Simulation summary

a single Co atom adsorbed on TiN(111) with a monolayer of NH in the positions the next N layer would occupy was studied in RPBE (remark: the same calculation in r2SCAN+rVV10 missed its lab check on metal adatoms; the adatom is metastable, as it's lower once it enters or rearranges the surface; it has partly or wholly broken a bond of the surface; an idealized termination), where its atomic adsorption energy with respect to the isolated atom (negative means binding) equals -2.441 eV.
Within r²SCAN+rVV10, the reaction Te(C2H5)2(g) → TeC2H5* + C2H5* (dissociative adsorption; TeC2H5 goes to the As atom and C2H5 to the Al atom) at two bonded surface atoms (bare Al and bare As) on clean (110) AlAs (computational cell spanning 1.36 nm^2) is found to have a ZPVE correction to ΔE‡ referenced to the adsorbed reactants of -0.09 eV, a ZPE contribution to the barrier height measured from the separated reactants of -0.07 eV, a change in zero-point energy upon adsorption, before any reaction of 0.02 eV and a zero-point correction to the overall reaction energy from separated reactants to product of -0.02 eV.
A substrate-free layer, 1.1 nm thick, parallel to the (110) plane of cobalt [Fm-3m, No. 225] (number of atomic layers N = 9) was studied in r²SCAN on rescaled PBEsol geometries (remark: a lower magnetic state may have been missed), where its density of states at the Fermi level equals 0.813 states/(eV atom).
An O atom (bonded to 2 In and 1 Ga; 3.16 Å from the defect) at interstitial H (charge +1; as a hydroxyl; nearest metals In at 2.5 Å, In at 2.6 Å, In at 2.8 Å, Ga at 2.9 Å and In at 3.0 Å) in amorphous In-Ga-O with In:Ga = 2:1 was studied in r2SCAN meta-GGA (remark: such values missed their lab check; a learned potential made the glass; includes a lasting rearrangement of the glass), where its ¹⁷O NMR quadrupolar coupling parameter C_Q equals 3.07 MHz and its electric field gradient asymmetry parameter equals 0.41.
Hf on Mg's site in MgO [Fm-3m] (net spin 0 μB at charge +2 and 1 μB at charge +1) was studied in HISS + one-dimensional multiphonon theory with HSE06 coupling (remark: the carrier changes its orbital on the way; from an extrapolated curve; other routes probably dominate; such values missed their lab check badly, and real capture can be far faster), where its electron capture cross section by direct multiphonon emission at 300 K for the defect in charge state +2 equals 1e-16 cm².
A surface O atom (bonded to H and Zn, and to Mg of the adsorbate; 0.1 Å above the adsorbate-free surface's top heavy atom) beside the adsorbed product of the step O-H* + MgCp2 → O-Mg(C5H5)* + CpH on hydroxylated wurtzite ZnO(10-10) with 3.0 terminal OH, 3.0 bridging OH and 3.0 H2O per nm² (adsorption density 0.75 nm⁻²) was studied in r²SCAN+rVV10 (remark: the product may have lower forms), where its bonded O–H distance equals 0.96 Å, its bonded O–Zn distance equals 1.93 Å and its surface–adsorbate O–Mg bond length equals 1.96 Å.
Within rev-vdW-DF2, RhCl3 on the Si-terminated RhSi(011) surface (MnP type, axes b < a < c) with a precoverage of 15.2 H per nm² (periodic surface cell of 1.58 square nanometres) (remark: an adsorbed state may be short-lived) is found to have a smallest bond length between Rh of the adsorbate and Si of the surface of 2.25 Å, a shortest Rh-Rh bond length at the adsorbate/surface interface of 2.85 Å, a smallest bond length between Cl of the adsorbate and Si of the surface of 2.18 Å and a largest Rh-Cl bond length inside the adsorbate of 2.49 Å.
wurtzite AlN alloyed with Zn and Zr at 16.7% and 16.7% of the cation sites, respectively (biaxially strained (0%) (0001) film, single Al32Zn8Zr8N48 SQS, coherent polarization reversal through the layered hexagonal phase) was studied in r²SCAN+rVV10 (remark: this method missed its lab check; real films switch at far lower fields), where its intrinsic coercive field for forward switching, from the steepest slope of the energy path equals 27.5 MV/cm and its intrinsic coercive field from max. dE/dP along the path, backward switching equals 27.3 MV/cm.
Within LC-ωPBE-D3(BJ)/SMD//B3LYP-D4, the cleavage of the Si–Si bond in the Si cluster model Si(SiH3)(OH)2-SiH3 by aqueous HF2⁻ (2 extra explicit H2O, [etchant] = 1 M, associative pathway) (remark: this method missed its lab check) is found to have a ΔG of the reactant complex vs. separated reactants (25 °C) of 11.5 kJ/mol, a first transition-state Gibbs energy referenced to infinitely separated reactants (silicon–fluorine bond formation and 2 hydrogen transfers, 25 °C) of 49.6 kJ/mol, a free energy of intermediate 1 (adduct) at 25 °C with respect to the separated reactants of 33.3 kJ/mol, a Gibbs free energy of TS2 (Si–Si bond cleavage) relative to the separated reactants at 25 °C of 74.2 kJ/mol, a relative Gibbs energy ΔG of INT2 (bond cleaved, incoming group bound to the central atom, 25 °C, separated reactants as zero) of 56.2 kJ/mol and a product-complex free energy at 25 °C, referenced to the free reactants of -98.4 kJ/mol.
An In atom (with a share of the trapped electrons; neighbours O at 2.18, 2.24 and 2.33 Å; nearest metal Zn at 3.04 Å; 1.95 Å from the defect) at an O vacancy holding one H (charge -1; as H on metal; the missing O was bonded to 3 In; nearest metals In at 1.9 Å, In at 2.2 Å, In at 2.2 Å, Zn at 3.5 Å and Zn at 3.5 Å) in amorphous multicomponent oxide with In, Ga and Zn cations in a mole ratio of 3:1:2 was studied in r²SCAN ΔSCF (remark: not checked against measurements; a learned potential made the glass; it may ionize in a larger cell; metals trap two of the electrons, and in HSE06 such forms are almost never as stable as charge +1; includes a lasting rearrangement of the glass; without the cell's charged background, about 0.2 eV higher per unit of positive charge), where its In 3d XPS binding energy shift vs. the mean over In atoms in the defect-free film equals -0.82 eV.
Se incorporated on the O sublattice in zircon-type hafnium orthosilicate was studied in r²SCAN with HSE06 band edges (remark: a further charge may be stable), where its highest stable charge state equals 6 e and its lowest stable charge state q equals -2 e.
the aqueous equilibrium [Bi(C2O4)(H2O)6]⁺ + C2O4²⁻ ⇌ [Bi(C2O4)2(H2O)4]⁻ + 2 H2O (ligand, in any protonation state: oxalate) was studied in r²SCAN-D4/SMD//B3LYP-D4 with 12 explicit outer waters (remark: the same calculation in ωB97M-V/SMD missed its lab check; the method's mean absolute error on like measurements is 2.9 log units), where its base-10 logarithm of the binding constant K at 25 °C equals 4.5.
Within r2SCAN meta-GGA, an O atom (bonded to 2 In and 1 Zn; 3.76 Å from the defect) at an O vacancy holding two H (charge 0; as two H on metals; the missing O was bonded to 2 In and 2 Zn; nearest metals In at 2.1 Å, Zn at 2.2 Å, Zn at 2.4 Å, In at 2.8 Å and Zn at 3.0 Å) in amorphous In-Zn oxide (In:Zn = 1:2) (remark: not checked against measurements; a learned potential made the glass; includes a lasting rearrangement of the glass; with the core hole its sign may differ) is found to have a ΔEB(O 1s, initial state) with respect to the pristine-film O average of -0.03 eV and a change in the atom's initial-state O 1s binding energy on introducing the defect of 0.18 eV.
Within ωB97M-V with measured sublimation enthalpies, the reaction 6 MoF5(g) → Mo(s) + 5 MoF6(g) (remark: this method missed its lab check) is found to have an enthalpy of reaction at 298 K of -0.71 eV.
An O atom (bonded to 2 Ga and 1 Zn; 3.33 Å from the defect) at interstitial H (charge -1; as H on metal; nearest metals Ga at 1.6 Å, Zn at 1.8 Å, Ga at 3.0 Å, Ga at 3.1 Å and Ga at 3.2 Å) in amorphous Ga-Zn-O with Ga:Zn = 2:1 was studied in LAK on r²SCAN geometries (remark: such values missed their lab check; a learned potential made the glass; usually not the lowest form at this charge; includes a lasting rearrangement of the glass; the sign means little, as η is near 1), where its ¹⁷O NMR quadrupolar coupling parameter C_Q equals 2.74 MHz.
Within r2SCAN meta-GGA, an In atom (bonded to 6 O; 3.34 Å from the defect) at an O vacancy (charge +2; the missing O was bonded to 1 In and 3 Zn; nearest metals Zn at 1.9 Å, Zn at 2.3 Å, Zn at 2.4 Å, In at 2.5 Å and In at 3.3 Å) in amorphous In-Zn oxide (In:Zn = 2:1) (remark: not checked against measurements; a learned potential made the glass; without the cell's charged background, about 0.2 eV higher per unit of positive charge; with the core hole its sign may differ) is found to have a ΔEB(In 1s, initial state) with respect to the pristine-film In average of -0.17 eV and a change in the atom's initial-state In 1s binding energy on introducing the defect of 0.00 eV.
gaseous YH(NEtMe) (name: (ethylmethylamido)hydridoyttrium) was studied in ωB97M-V//ωB97X-D3(BJ) (remark: not checked against measurements), where its adiabatic ionization energy (rearranged cation) equals 5.33 eV.
The reaction O-H* + Ga(NMe2)3 → O-Ga(NMe2)2* + HNMe2 (first ligand exchange) on hydroxylated α-Al2O3(0001), with 15.3 bridging OH per nm² (1.37 nm² cell) was studied in r²SCAN+rVV10 (remark: other bonds change too), where its ΔZPE (separated reactants → separated products) equals 0.00 eV.
Within optB88-vdW//rev-vdW-DF2, SiH3 on the Si-terminated TiSi2(111) slab (Strukturbericht C54, initial I adatom density 6.6 per nm²) (periodic surface cell of 1.36 square nanometres) (remark: the same calculation in rev-vdW-DF2 missed its lab check on clean surfaces; the surface itself rearranges) is found to have a formation energy w.r.t. SiH4(g) + H2(g) of 0.21 eV and a change in adsorption energy relative to the clean surface (positive = weaker binding) of 0.55 eV.
Within ωB97X-D3(BJ), the transition state of the gas-phase abstraction Ir(Me-amd)(CO)2 + H → Ir(CH3NC(CH3)NCH2)(CO)2 + H2 (doublet path; Me-amd: N,N'-dimethylacetamidinate) is found to have a d(C–H) of the breaking bond of 1.26 Å, a Mayer bond order of the breaking C–H bond of 0.62, a length of the forming H–H bond of 1.06 Å and a Mayer bond order of the nascent H–H bond of 0.36.
adsorbed Si2H6 on the Co/Si-terminated (100) surface of CoSi at a cyclopentadienyl precoverage of 1.9 nm⁻² (periodic surface cell of 1.56 square nanometres) was studied in RPBE//rev-vdW-DF2 (remark: the same calculation in rev-vdW-DF2 missed its lab check on clean surfaces; it may split as it lands), where its binding energy to the surface (negative if bound) equals -1.20 eV.
dissociation of adsorbed Al(C2H5)Br into adsorbed AlBr and C2H5 on the Al-terminated (110) surface of D0₂₃ ZrAl3 was studied in rev-vdW-DF2, where its stretched Al-C bond length in the TS geometry (bond breaking) equals 2.47 Å, its imaginary frequency of the transition state (magnitude, rigid slab) equals 68 cm⁻¹, its net atomic Bader charges summed over the adsorbate in the transition state equals -0.82 e and its ΔZPE‡ (forward) equals -0.02 eV.
Within LAK on r²SCAN geometries, an O atom (bonded to 3 Ga at 1.85 to 2.10 Å) in amorphous In-Ga-O with In:Ga = 1:2 (undefected host, quenched structure no. 7) (remark: such values missed their lab check; a learned potential made the glass) is found to have a ¹⁷O NMR quadrupolar coupling parameter C_Q of 4.41 MHz.
Within optB86b-vdW on r²SCAN geometries, vacancy-mediated Cr diffusion in tantalum disilicide [P6_222, No. 180] (replacing tantalum, with a tantalum-site vacancy as its partner) (remark: not checked against measurements) is found to have a binding energy of the solute–vacancy pair (positive values mean binding) of 0.24 eV.